Simulation summary

formula	symmetry	functional	ΔEf [eV per atom]
MgAs2O6	P-31m	r2SCAN	-1.82
Co8P8Te5Se3	P1	SOGGA	-0.48